Relaxed structures from a DFT study of interstitial C at the C core of the basal 90° Shockley partial in SiC (P63mc)

They can include metastable forms and reference structures, such as a clean host or a free molecule. Learned potentials proposed many of the starting structures, and made any amorphous part.

The defect in the dipole's cell (C449Si448, charge -2), relaxed in r2SCAN:
897
Lattice="19.5304 -20.1947 -1.4829 17.7455 20.1947 1.5496 0 0 12.3107" pbc="T T T"
C 19.094 -17.971 -0.005
Si 20.888 -17.346 -0.002
C 20.977 -15.45 0.012
C 15.687 -15.426 0.004
Si 17.458 -14.803 0.011
Si 22.768 -14.823 0.017
C 17.499 -12.91 0.023
C 22.812 -12.917 0.032
Si 15.735 -12.279 0.022
Si 21.039 -12.285 0.03
Si 26.385 -12.31 0.045
C 10.429 -10.414 0.027
C 15.738 -10.401 0.033
C 21.053 -10.39 0.04
C 26.399 -10.392 0.05
Si 13.965 -9.783 0.033
Si 19.274 -9.761 0.039
Si 24.62 -9.743 0.048
C 8.652 -7.943 0.019
C 13.949 -7.908 0.044
C 19.256 -7.867 0.049
Si 10.426 -7.347 0.04
Si 15.705 -7.266 0.047
C 31.814 -5.32 0.038
Si 6.941 -4.84 0.02
Si 28.183 -4.565 0.04
C 7.005 -2.978 0.025
C 33.737 -2.814 0.018
C 28.173 -2.594 0.016
Si 5.324 -2.251 -0.035
Si 31.967 -2.147 0.003
C 24.619 -7.828 0.057
C 29.973 -7.826 0.051
Si 21.027 -7.229 0.055
Si 26.402 -7.171 0.059
C 10.424 -5.497 0.054
C 15.662 -5.39 0.06
C 20.977 -5.34 0.068
C 26.388 -5.253 0.069
Si 12.166 -4.829 0.056
Si 17.407 -4.733 0.066
Si 22.745 -4.689 0.075
C 12.139 -2.965 0.07
C 17.305 -2.845 0.078
C 22.628 -2.799 0.095
Si 10.393 -2.42 0.051
Si 15.511 -2.23 0.087
Si 20.804 -2.186 0.088
Si 26.221 -2.062 0.106
C 15.313 -0.347 0.089
C 20.579 -0.304 0.1
Si 13.471 0.23 0.146
Si 18.778 0.317 0.089
Si 24.04 0.366 0.145
C 25.816 -0.22 0.227
C 29.639 -0.19 1.382
Si 18.236 -17.335 1.536
C 18.324 -15.442 1.548
Si 14.828 -14.78 1.545
C 4.419 -2.872 1.506
Si 7.861 -2.299 1.55
Si 2.695 -2.214 1.497
Si 29.211 -2.038 1.526
C 7.971 -0.409 1.538
C 2.871 -0.317 1.469
C 34.876 -0.293 1.524
Si 4.67 0.296 1.46
Si 36.672 0.331 1.536
Si 31.412 0.383 1.474
C 4.897 2.189 1.482
C 31.585 2.274 1.525
Si 6.732 2.796 1.493
Si 33.353 2.879 1.538
Si 28.162 3.014 1.538
C 6.797 4.697 1.514
Si 8.613 5.283 1.545
C 8.629 7.219 1.544
C 12.203 9.77 1.546
Si 10.428 10.437 1.54
C 15.8 12.305 1.537
C 21.102 12.287 1.549
Si 17.584 12.93 1.539
Si 12.242 12.973 1.532
C 17.645 14.822 1.526
C 22.912 14.771 1.543
Si 14.098 15.484 1.519
Si 19.435 15.453 1.527
C 19.551 17.35 1.506
Si 17.806 17.995 1.501
C 23.642 -15.461 1.557
Si 20.104 -14.812 1.553
C 14.856 -12.896 1.558
C 20.15 -12.913 1.566
C 25.481 -12.931 1.582
Si 13.089 -12.274 1.558
Si 18.381 -12.284 1.564
Si 23.707 -12.287 1.575
C 13.088 -10.408 1.568
C 18.39 -10.397 1.575
C 23.724 -10.383 1.584
Si 11.314 -9.804 1.568
Si 16.615 -9.769 1.574
Si 21.942 -9.751 1.582
Si 27.291 -9.743 1.591
C 11.306 -7.943 1.576
C 16.596 -7.882 1.585
C 21.932 -7.849 1.592
C 27.298 -7.816 1.596
Si 7.777 -7.336 1.556
Si 13.061 -7.299 1.584
Si 18.358 -7.245 1.59
Si 23.71 -7.205 1.597
Si 29.081 -7.166 1.589
C 7.792 -5.48 1.555
C 13.033 -5.432 1.6
C 18.307 -5.361 1.603
C 23.671 -5.309 1.61
C 29.095 -5.233 1.581
Si 9.548 -4.864 1.585
Si 14.77 -4.762 1.602
Si 20.063 -4.714 1.609
Si 30.926 -4.657 1.574
Si 25.451 -4.638 1.615
C 9.562 -3.003 1.605
C 14.681 -2.889 1.617
C 19.948 -2.823 1.624
C 31.003 -2.76 1.551
C 25.354 -2.744 1.642
Si 12.895 -2.254 1.619
Si 18.141 -2.205 1.621
Si 23.493 -2.15 1.638
Si 34.666 -2.187 1.552
C 12.637 -0.449 1.626
C 17.936 -0.321 1.63
Si 9.836 0.125 1.639
Si 16.117 0.292 1.634
Si 21.42 0.337 1.641
C 10.331 2.024 1.581
C 15.933 2.189 1.607
C 21.247 2.231 1.616
C 26.427 2.39 1.62
Si 12.221 2.655 1.592
Si 17.693 2.828 1.606
Si 22.987 2.875 1.619
C 12.193 4.611 1.573
C 17.609 4.72 1.589
C 22.919 4.763 1.597
C 28.176 4.869 1.552
Si 13.99 5.292 1.578
Si 19.374 5.361 1.59
Si 24.664 5.43 1.59
Si 29.944 5.447 1.553
C 13.977 7.215 1.565
C 19.336 7.257 1.576
C 24.642 7.304 1.578
C 29.953 7.319 1.567
Si 12.195 7.851 1.557
Si 17.554 7.873 1.57
Si 22.87 7.897 1.578
Si 28.178 7.921 1.568
C 17.549 9.767 1.557
C 22.858 9.772 1.568
Si 15.774 10.401 1.55
Si 21.09 10.399 1.562
Si 26.4 10.387 1.572
Si 22.875 12.895 1.554
C 23.209 -0.277 1.673
Si 26.634 0.532 1.802
Si 28.815 0.542 2.889
C 5.44 -0.352 3.021
C 32.244 -0.264 3.024
Si 2.033 0.322 3.017
Si 7.221 0.25 2.995
C 2.217 2.215 3.024
Si 4.026 2.835 3.026
C 16.893 17.361 3.045
C 19.091 -17.97 3.077
Si 20.884 -17.343 3.082
C 15.686 -15.426 3.082
C 20.975 -15.448 3.092
Si 17.458 -14.803 3.088
Si 22.765 -14.819 3.098
C 17.498 -12.91 3.101
C 22.81 -12.914 3.111
Si 15.734 -12.279 3.099
Si 21.038 -12.283 3.108
Si 26.384 -12.304 3.126
C 10.429 -10.415 3.103
C 15.738 -10.401 3.11
C 21.052 -10.389 3.118
C 26.398 -10.389 3.129
Si 13.964 -9.782 3.109
Si 19.273 -9.76 3.117
Si 24.619 -9.741 3.126
C 8.652 -7.945 3.097
C 13.948 -7.906 3.12
C 19.256 -7.866 3.127
C 24.619 -7.826 3.134
C 29.973 -7.825 3.129
Si 10.422 -7.34 3.108
Si 15.704 -7.264 3.126
Si 21.027 -7.229 3.132
Si 26.402 -7.171 3.137
C 10.412 -5.487 3.12
C 15.658 -5.387 3.14
C 20.977 -5.34 3.145
C 26.388 -5.253 3.147
C 31.814 -5.319 3.116
Si 6.934 -4.838 3.079
Si 12.145 -4.807 3.135
Si 17.402 -4.731 3.143
Si 28.183 -4.565 3.118
C 6.99 -2.973 3.062
C 33.737 -2.814 3.096
C 28.174 -2.594 3.093
Si 5.299 -2.253 3.05
Si 31.968 -2.147 3.081
Si 13.373 0.23 3.144
Si 34.032 0.346 3.06
C 7.584 2.139 3.051
C 13.209 2.136 3.135
C 18.605 2.213 3.146
C 34.201 2.238 3.076
C 29.006 2.398 3.061
Si 9.473 2.682 3.119
Si 14.991 2.79 3.132
Si 20.355 2.85 3.15
Si 30.761 2.939 3.068
C 9.498 4.622 3.103
C 14.919 4.691 3.12
C 20.273 4.738 3.132
C 25.544 4.832 3.13
C 30.81 4.816 3.089
Si 11.3 5.27 3.105
Si 16.696 5.34 3.121
Si 5.914 5.351 3.053
Si 22.03 5.382 3.132
Si 27.299 5.464 3.099
C 11.302 7.206 3.095
C 16.664 7.243 3.109
C 21.995 7.27 3.118
C 27.294 7.328 3.106
Si 9.526 7.862 3.085
Si 14.875 7.858 3.1
Si 20.218 7.882 3.113
Si 25.52 7.915 3.115
C 9.535 9.787 3.079
C 14.878 9.762 3.089
C 20.207 9.768 3.101
C 25.513 9.778 3.111
Si 13.102 10.41 3.083
Si 18.437 10.401 3.094
Si 23.741 10.393 3.106
C 13.126 12.324 3.073
C 18.457 12.297 3.081
C 23.745 12.269 3.096
Si 14.919 12.941 3.073
Si 20.234 12.919 3.084
C 14.976 14.837 3.061
C 20.286 14.808 3.072
Si 22.068 15.426 3.076
Si 16.777 15.463 3.062
Si 22.745 -4.689 3.153
C 12.084 -2.929 3.159
C 17.293 -2.841 3.157
C 22.629 -2.798 3.173
Si 10.319 -2.368 3.193
Si 15.492 -2.224 3.151
Si 20.805 -2.185 3.164
Si 26.222 -2.062 3.183
C 15.259 -0.343 3.173
C 20.581 -0.303 3.176
Si 18.78 0.319 3.163
Si 24.042 0.367 3.222
C 23.863 2.261 3.163
Si 25.57 2.964 3.156
C 25.818 -0.22 3.304
C 9.762 -0.565 3.486
C 8.232 -0.555 4.273
C 29.639 -0.19 4.459
Si 18.233 -17.333 4.616
C 23.642 -15.457 4.638
C 18.323 -15.441 4.626
Si 14.828 -14.779 4.623
Si 20.102 -14.81 4.632
C 14.856 -12.896 4.636
C 20.149 -12.911 4.644
Si 13.089 -12.274 4.635
Si 18.381 -12.284 4.642
C 13.087 -10.408 4.645
Si 11.313 -9.803 4.642
C 11.304 -7.939 4.647
Si 7.771 -7.34 4.631
C 7.782 -5.485 4.625
C 4.418 -2.879 4.591
C 31.003 -2.76 4.629
Si 7.876 -2.381 4.578
Si 2.694 -2.213 4.583
Si 34.666 -2.187 4.633
Si 29.211 -2.038 4.603
C 2.863 -0.315 4.567
C 34.874 -0.293 4.606
Si 4.659 0.306 4.556
Si 36.668 0.332 4.622
Si 31.412 0.383 4.552
C 4.891 2.2 4.569
C 31.585 2.274 4.602
Si 6.728 2.81 4.574
Si 33.353 2.879 4.616
Si 28.162 3.014 4.615
C 6.794 4.708 4.596
C 28.176 4.868 4.63
Si 8.612 5.293 4.631
Si 29.944 5.447 4.631
C 8.629 7.225 4.625
C 13.986 7.231 4.643
C 29.953 7.319 4.644
Si 12.198 7.855 4.632
Si 17.554 7.874 4.646
Si 28.178 7.921 4.646
C 12.204 9.772 4.623
C 17.549 9.767 4.634
C 22.858 9.771 4.645
Si 10.428 10.438 4.617
Si 15.774 10.401 4.626
Si 21.09 10.398 4.639
Si 26.4 10.386 4.65
C 15.799 12.305 4.614
C 21.101 12.285 4.626
Si 17.583 12.929 4.617
Si 22.874 12.893 4.631
Si 12.242 12.974 4.61
C 17.642 14.822 4.605
C 22.907 14.768 4.621
Si 14.099 15.484 4.597
Si 19.431 15.451 4.608
C 19.543 17.348 4.592
Si 17.8 17.994 4.584
C 17.981 19.89 4.564
C 25.48 -12.927 4.661
Si 23.706 -12.284 4.654
C 18.39 -10.396 4.653
C 23.724 -10.382 4.662
Si 16.615 -9.768 4.651
Si 21.942 -9.75 4.66
Si 27.292 -9.741 4.67
C 16.596 -7.882 4.662
C 21.932 -7.849 4.67
C 27.298 -7.814 4.674
Si 13.059 -7.297 4.656
Si 18.358 -7.245 4.667
Si 23.711 -7.204 4.675
Si 29.081 -7.165 4.667
C 13.028 -5.428 4.67
C 18.307 -5.36 4.678
C 23.672 -5.309 4.688
C 29.095 -5.233 4.658
Si 9.548 -4.903 4.669
Si 14.762 -4.755 4.676
Si 20.064 -4.713 4.685
Si 30.926 -4.657 4.652
Si 25.451 -4.638 4.693
C 9.557 -3.076 4.713
C 14.664 -2.866 4.692
C 19.948 -2.823 4.699
C 25.355 -2.744 4.719
Si 12.874 -2.264 4.7
Si 18.141 -2.203 4.692
Si 23.494 -2.15 4.715
C 17.935 -0.319 4.699
Si 16.117 0.299 4.689
Si 21.422 0.338 4.717
C 10.485 2.093 4.675
C 15.932 2.195 4.675
C 21.248 2.231 4.692
C 26.427 2.389 4.697
Si 12.29 2.752 4.667
Si 17.695 2.831 4.678
Si 22.988 2.876 4.696
C 12.226 4.662 4.651
C 17.61 4.723 4.664
C 22.919 4.763 4.674
Si 14.01 5.318 4.653
Si 19.375 5.362 4.666
Si 24.664 5.43 4.668
C 19.337 7.257 4.653
C 24.642 7.304 4.656
Si 22.869 7.897 4.655
C 12.563 -0.388 4.75
C 23.211 -0.277 4.75
Si 10.683 0.191 4.854
Si 26.634 0.532 4.881
Si 7.476 0.223 5.849
C 5.597 -0.348 6.026
Si 28.815 0.542 5.966
C 7.013 -2.971 6.137
Si 5.334 -2.246 6.11
C 32.242 -0.263 6.103
Si 2.041 0.325 6.106
Si 34.029 0.347 6.139
C 7.662 2.128 6.072
C 2.217 2.219 6.106
C 29.006 2.398 6.139
Si 4.027 2.841 6.105
Si 30.76 2.939 6.146
Si 5.914 5.357 6.131
C 14.976 14.837 6.14
Si 16.777 15.463 6.142
C 16.892 17.361 6.128
C 19.09 -17.968 6.155
Si 20.883 -17.34 6.16
C 15.686 -15.425 6.16
C 20.973 -15.445 6.17
Si 17.457 -14.802 6.166
Si 22.765 -14.817 6.176
C 17.498 -12.909 6.179
C 22.81 -12.913 6.189
Si 15.734 -12.279 6.177
Si 21.038 -12.283 6.186
Si 26.386 -12.305 6.203
C 10.429 -10.414 6.179
C 15.738 -10.401 6.187
C 21.052 -10.389 6.196
C 26.399 -10.389 6.207
Si 13.965 -9.783 6.185
Si 19.273 -9.76 6.194
Si 24.62 -9.741 6.204
C 8.65 -7.942 6.176
C 13.949 -7.907 6.192
C 19.256 -7.866 6.204
C 24.619 -7.826 6.212
C 29.973 -7.823 6.207
Si 10.426 -7.352 6.189
Si 15.704 -7.263 6.199
Si 21.027 -7.229 6.21
Si 26.402 -7.17 6.215
C 10.421 -5.506 6.202
C 15.659 -5.383 6.211
C 20.977 -5.34 6.222
C 26.388 -5.252 6.225
C 31.814 -5.319 6.194
Si 6.941 -4.839 6.157
Si 12.153 -4.822 6.213
Si 17.405 -4.731 6.217
Si 22.746 -4.689 6.23
Si 28.183 -4.565 6.195
C 12.104 -2.942 6.239
C 17.298 -2.841 6.228
C 22.629 -2.798 6.249
C 33.736 -2.814 6.175
C 28.174 -2.594 6.171
Si 15.504 -2.224 6.224
Si 20.805 -2.185 6.24
Si 31.966 -2.147 6.16
C 15.287 -0.34 6.233
Si 13.466 0.268 6.241
Si 18.782 0.32 6.234
C 13.249 2.165 6.213
C 18.605 2.214 6.221
C 34.199 2.238 6.155
C 23.862 2.261 6.24
Si 9.541 2.694 6.186
Si 15.02 2.811 6.211
Si 20.356 2.851 6.226
Si 25.569 2.964 6.234
C 9.519 4.632 6.178
C 14.934 4.706 6.197
C 20.274 4.739 6.209
C 25.543 4.832 6.208
C 30.81 4.816 6.167
Si 11.316 5.292 6.184
Si 16.707 5.349 6.199
Si 22.03 5.382 6.21
Si 27.299 5.464 6.176
C 11.306 7.218 6.174
C 16.669 7.249 6.188
C 21.995 7.271 6.196
C 27.293 7.327 6.183
Si 9.528 7.868 6.163
Si 14.882 7.867 6.179
Si 20.219 7.883 6.191
Si 25.52 7.915 6.192
C 9.536 9.791 6.157
C 14.88 9.768 6.167
C 20.207 9.768 6.179
C 25.512 9.778 6.189
Si 13.103 10.413 6.16
Si 18.437 10.401 6.172
Si 23.74 10.391 6.183
C 13.126 12.325 6.151
C 18.457 12.297 6.159
C 23.742 12.265 6.173
Si 14.919 12.941 6.151
Si 20.234 12.918 6.162
C 20.286 14.806 6.151
Si 22.067 15.423 6.156
Si 10.341 -2.398 6.263
Si 26.222 -2.062 6.261
C 20.582 -0.303 6.251
Si 24.041 0.367 6.3
C 25.817 -0.22 6.383
C 9.937 -0.56 6.507
C 8.359 -0.535 7.213
C 29.636 -0.19 7.537
Si 7.929 -2.351 7.642
C 2.934 -0.313 7.627
Si 4.771 0.303 7.595
Si 31.409 0.383 7.63
C 4.925 2.197 7.629
Si 6.763 2.796 7.616
Si 18.233 -17.332 7.692
C 23.647 -15.464 7.709
C 18.322 -15.44 7.704
Si 14.828 -14.78 7.701
Si 20.102 -14.809 7.71
C 14.856 -12.897 7.714
C 20.148 -12.911 7.722
C 25.483 -12.937 7.736
Si 13.09 -12.276 7.713
Si 18.38 -12.283 7.72
Si 23.709 -12.288 7.731
C 13.09 -10.41 7.722
C 18.39 -10.396 7.73
C 23.725 -10.384 7.74
Si 11.315 -9.809 7.72
Si 16.615 -9.768 7.728
Si 21.943 -9.751 7.738
Si 27.292 -9.741 7.748
C 11.309 -7.95 7.725
C 16.595 -7.881 7.738
C 21.932 -7.85 7.747
Si 7.772 -7.334 7.713
Si 13.064 -7.306 7.732
Si 18.358 -7.245 7.743
Si 29.081 -7.165 7.745
C 7.787 -5.473 7.709
C 13.04 -5.439 7.743
C 29.095 -5.233 7.736
Si 9.559 -4.909 7.744
Si 30.925 -4.657 7.73
C 4.452 -2.863 7.666
C 31.001 -2.76 7.707
Si 2.721 -2.21 7.657
Si 34.665 -2.186 7.711
Si 29.21 -2.038 7.681
C 34.873 -0.293 7.684
Si 36.667 0.334 7.7
C 10.529 2.087 7.744
C 31.584 2.275 7.68
Si 12.318 2.77 7.748
Si 33.352 2.88 7.694
Si 28.162 3.014 7.693
C 6.809 4.699 7.658
C 12.24 4.675 7.728
C 17.615 4.726 7.743
C 28.176 4.868 7.707
Si 8.624 5.293 7.704
Si 14.022 5.329 7.732
Si 19.379 5.364 7.745
Si 24.664 5.43 7.745
Si 29.944 5.447 7.708
C 8.632 7.226 7.701
C 13.991 7.238 7.721
C 19.339 7.259 7.732
C 24.642 7.304 7.734
C 29.952 7.319 7.722
Si 12.202 7.862 7.712
Si 17.557 7.877 7.725
Si 22.869 7.897 7.733
Si 28.178 7.921 7.722
C 12.205 9.777 7.701
C 17.55 9.77 7.713
C 22.858 9.771 7.724
Si 10.429 10.441 7.696
Si 15.775 10.404 7.705
Si 21.09 10.399 7.717
Si 26.398 10.387 7.728
C 15.8 12.306 7.693
C 21.102 12.286 7.704
Si 17.584 12.93 7.695
Si 22.875 12.894 7.709
Si 12.242 12.974 7.688
C 17.644 14.822 7.684
C 22.912 14.769 7.699
Si 14.098 15.484 7.676
Si 19.435 15.452 7.688
C 19.549 17.349 7.676
Si 17.804 17.995 7.667
C 17.986 19.891 7.651
C 27.298 -7.814 7.752
Si 23.711 -7.205 7.753
C 18.308 -5.36 7.754
C 23.671 -5.309 7.765
Si 14.772 -4.761 7.752
Si 20.065 -4.714 7.762
Si 25.451 -4.638 7.771
C 9.588 -3.08 7.783
C 14.691 -2.873 7.765
C 19.95 -2.823 7.775
C 25.354 -2.744 7.797
Si 12.915 -2.274 7.772
Si 18.146 -2.204 7.768
Si 23.493 -2.15 7.792
C 12.682 -0.385 7.803
C 17.945 -0.32 7.771
C 23.209 -0.277 7.828
Si 16.14 0.303 7.765
Si 21.42 0.338 7.794
C 15.944 2.198 7.755
C 21.246 2.231 7.77
C 26.426 2.389 7.775
Si 17.704 2.835 7.757
Si 22.987 2.876 7.774
C 22.919 4.763 7.752
Si 10.856 0.184 7.877
Si 26.632 0.532 7.96
Si 7.575 0.268 8.828
Si 28.813 0.542 9.045
C 5.681 -0.34 9.11
C 7.679 2.148 9.136
C 19.094 -17.969 9.228
Si 20.889 -17.343 9.23
C 15.686 -15.425 9.238
C 20.976 -15.448 9.245
Si 17.457 -14.802 9.244
Si 22.769 -14.823 9.25
Si 6.962 -4.808 9.247
C 7.069 -2.899 9.247
C 28.173 -2.594 9.249
Si 5.367 -2.231 9.194
Si 31.966 -2.147 9.237
C 32.241 -0.263 9.18
Si 2.064 0.325 9.162
Si 34.028 0.347 9.216
C 2.227 2.218 9.173
C 34.199 2.239 9.233
C 29.005 2.398 9.217
Si 4.041 2.833 9.17
Si 30.76 2.939 9.224
C 9.529 4.63 9.249
C 30.81 4.816 9.244
Si 5.922 5.341 9.202
Si 9.529 7.868 9.24
C 9.536 9.792 9.234
C 14.881 9.77 9.246
Si 13.103 10.413 9.24
C 13.126 12.326 9.229
C 18.46 12.3 9.237
Si 14.919 12.941 9.23
Si 20.239 12.922 9.24
C 14.976 14.837 9.218
C 20.296 14.812 9.229
Si 22.081 15.434 9.233
Si 16.777 15.463 9.219
C 16.891 17.36 9.205
C 17.498 -12.909 9.257
C 22.811 -12.917 9.265
Si 15.735 -12.279 9.255
Si 21.039 -12.284 9.263
Si 26.386 -12.309 9.278
C 10.43 -10.414 9.259
C 15.738 -10.402 9.265
C 21.053 -10.39 9.273
C 26.399 -10.391 9.283
Si 13.965 -9.785 9.263
Si 19.274 -9.761 9.272
Si 24.62 -9.742 9.281
C 8.652 -7.944 9.252
C 13.95 -7.91 9.272
C 19.256 -7.866 9.282
C 24.619 -7.827 9.29
C 29.973 -7.824 9.285
Si 10.431 -7.36 9.264
Si 15.705 -7.266 9.278
Si 21.027 -7.229 9.288
Si 26.402 -7.171 9.293
C 10.434 -5.519 9.273
C 15.663 -5.387 9.289
C 20.977 -5.34 9.3
C 26.388 -5.253 9.303
C 31.814 -5.319 9.272
Si 12.172 -4.84 9.288
Si 17.409 -4.733 9.296
Si 22.745 -4.689 9.308
Si 28.182 -4.565 9.273
C 12.153 -2.971 9.307
C 17.308 -2.844 9.307
C 22.629 -2.798 9.327
C 33.735 -2.815 9.252
Si 10.406 -2.431 9.317
Si 15.52 -2.229 9.306
Si 20.805 -2.186 9.318
Si 26.221 -2.062 9.339
C 15.326 -0.343 9.309
C 20.581 -0.304 9.329
Si 13.525 0.27 9.324
Si 18.782 0.319 9.316
C 13.262 2.166 9.294
C 18.605 2.214 9.302
C 23.862 2.261 9.318
Si 9.568 2.689 9.255
Si 15.029 2.814 9.294
Si 20.356 2.85 9.306
Si 25.569 2.964 9.312
C 14.938 4.709 9.276
C 20.274 4.739 9.289
C 25.543 4.832 9.286
Si 11.321 5.295 9.262
Si 16.71 5.35 9.279
Si 22.03 5.382 9.288
Si 27.299 5.464 9.254
C 11.309 7.221 9.251
C 16.671 7.251 9.266
C 21.995 7.271 9.274
C 27.294 7.328 9.261
Si 14.883 7.869 9.259
Si 20.219 7.884 9.27
Si 25.52 7.915 9.27
C 20.208 9.77 9.258
C 25.512 9.778 9.267
Si 18.438 10.403 9.251
Si 23.741 10.393 9.262
C 23.744 12.269 9.252
C 10.21 -0.57 9.421
Si 24.039 0.366 9.378
C 25.815 -0.22 9.461
C 8.823 -0.399 9.92
C 29.637 -0.19 10.615
C 4.446 -2.863 10.731
Si 2.717 -2.209 10.724
C 2.927 -0.314 10.686
Si 4.76 0.301 10.661
Si 31.41 0.383 10.708
C 4.92 2.19 10.7
Si 6.757 2.766 10.697
C 6.809 4.681 10.734
C 19.555 17.351 10.744
Si 17.809 17.995 10.737
C 18 19.892 10.715
Si 18.236 -17.334 10.768
C 23.647 -15.467 10.786
C 18.324 -15.442 10.781
Si 14.828 -14.779 10.778
Si 20.104 -14.811 10.786
C 14.856 -12.896 10.791
C 20.149 -12.913 10.799
C 25.483 -12.939 10.811
Si 13.089 -12.275 10.791
Si 18.381 -12.284 10.798
Si 23.71 -12.29 10.807
C 13.089 -10.408 10.801
C 18.391 -10.397 10.808
C 23.725 -10.386 10.817
Si 11.315 -9.806 10.801
Si 16.615 -9.769 10.807
Si 21.943 -9.752 10.815
Si 27.292 -9.743 10.825
C 11.307 -7.944 10.809
C 16.596 -7.883 10.817
C 21.932 -7.85 10.825
C 27.298 -7.816 10.829
Si 7.772 -7.336 10.788
Si 13.065 -7.308 10.815
Si 18.358 -7.246 10.822
Si 23.71 -7.205 10.83
Si 29.081 -7.166 10.823
C 7.79 -5.478 10.789
C 13.043 -5.444 10.828
C 18.308 -5.361 10.834
C 23.671 -5.309 10.843
C 29.095 -5.233 10.814
Si 9.568 -4.927 10.811
Si 14.777 -4.766 10.833
Si 20.065 -4.714 10.841
Si 30.925 -4.657 10.808
Si 25.45 -4.638 10.849
C 9.615 -3.115 10.829
C 14.704 -2.88 10.846
C 31.001 -2.76 10.785
Si 34.667 -2.186 10.786
Si 29.21 -2.038 10.759
C 34.877 -0.293 10.757
Si 36.673 0.333 10.768
C 10.534 2.084 10.819
C 15.938 2.194 10.841
C 21.246 2.23 10.849
C 31.584 2.275 10.758
Si 12.317 2.77 10.831
Si 17.698 2.831 10.84
Si 33.352 2.88 10.772
Si 28.162 3.014 10.771
C 12.239 4.673 10.806
C 17.611 4.724 10.823
C 22.919 4.763 10.83
C 28.176 4.869 10.785
Si 8.619 5.288 10.773
Si 14.019 5.325 10.812
Si 19.376 5.363 10.825
Si 24.664 5.43 10.823
Si 29.944 5.447 10.786
C 8.63 7.223 10.775
C 13.99 7.235 10.798
C 19.337 7.258 10.81
C 24.642 7.304 10.812
C 29.953 7.319 10.8
Si 12.201 7.857 10.792
Si 17.556 7.876 10.805
Si 22.87 7.897 10.811
Si 28.178 7.921 10.801
C 12.205 9.774 10.78
C 17.55 9.769 10.791
C 22.858 9.772 10.801
Si 10.429 10.439 10.774
Si 15.775 10.402 10.785
Si 21.093 10.402 10.795
Si 26.399 10.386 10.805
C 15.8 12.306 10.772
C 21.108 12.292 10.782
Si 17.585 12.93 10.773
Si 22.883 12.904 10.787
Si 12.242 12.974 10.766
C 17.646 14.823 10.76
C 22.929 14.788 10.777
Si 14.098 15.484 10.753
Si 19.438 15.454 10.762
C 19.951 -2.824 10.855
C 25.354 -2.744 10.875
Si 7.954 -2.394 10.854
Si 12.933 -2.285 10.852
Si 18.146 -2.206 10.851
Si 23.492 -2.15 10.871
C 12.757 -0.398 10.871
C 17.947 -0.321 10.855
C 23.207 -0.277 10.906
Si 10.986 0.19 10.895
Si 16.139 0.297 10.861
Si 21.418 0.337 10.874
C 26.426 2.39 10.853
Si 22.986 2.875 10.853
Si 26.632 0.532 11.036
C 8.602 -0.615 11.33
Si 28.814 0.542 12.124
C 9.97 -0.622 12.183
C 5.526 -0.353 12.217
Si 2.054 0.322 12.231
C 2.225 2.214 12.248
Si 4.038 2.829 12.247
C 32.243 -0.263 12.256
Si 7.325 0.258 12.327
Si 34.031 0.347 12.292
C 7.616 2.14 12.252
C 34.201 2.238 12.309
C 29.005 2.398 12.294
Si 9.5 2.683 12.318
Si 30.76 2.939 12.301
C 9.506 4.624 12.316
C 30.81 4.816 12.322
Si 5.922 5.338 12.277
Si 11.305 5.275 12.34
Si 27.299 5.464 12.332
C 11.304 7.209 12.329
C 16.666 7.245 12.344
C 27.294 7.328 12.339
Si 9.527 7.862 12.317
Si 14.877 7.86 12.339
Si 20.219 7.883 12.347
Si 25.52 7.915 12.348
C 9.536 9.787 12.312
C 14.879 9.764 12.326
C 20.209 9.77 12.334
C 25.513 9.778 12.345
Si 13.103 10.411 12.318
Si 18.439 10.402 12.328
Si 23.741 10.393 12.339
C 13.126 12.324 12.307
C 18.46 12.299 12.314
C 23.744 12.268 12.329
Si 14.919 12.941 12.307
Si 20.239 12.922 12.318
C 14.976 14.837 12.294
C 20.295 14.812 12.304
Si 22.079 15.434 12.308
Si 16.778 15.463 12.295
C 16.893 17.361 12.277
C 13.229 2.137 12.381
C 18.604 2.212 12.382
C 23.862 2.261 12.396
Si 15.002 2.796 12.38
Si 20.355 2.849 12.384
Si 25.569 2.964 12.39
C 14.925 4.695 12.356
C 20.273 4.738 12.367
C 25.543 4.832 12.363
Si 16.7 5.342 12.359
Si 22.029 5.382 12.366
C 21.995 7.271 12.352
C 17.994 19.891 13.787
